AgPS3 (space group C2/m); r2SCAN meta-GGA; electron band mass 1.42 mₑ